niobium(III) nitride (P$\bar{6}$m2, hexagonal), Ga impurity, chemical potentials bounded by the elemental phases or spontaneous vacancy formation, competing compounds not considered / optB86b-vdW on r2SCAN geometries (remark: the same calculation in r2SCAN missed its lab check) / equilibrium activation energy for diffusion by the Nb vacancy mechanism, relative to its most stable site (Nb-rich limit) 6.03 eV / equilibrium activation energy for diffusion by the N vacancy mechanism, relative to its most stable site (Nb-rich limit) 5.60 eV / equilibrium activation energy for diffusion by the Nb vacancy mechanism, relative to its most stable site (N-rich limit) 3.36 eV / equilibrium activation energy for diffusion by the N vacancy mechanism, relative to its most stable site (N-rich limit) 13.61 eV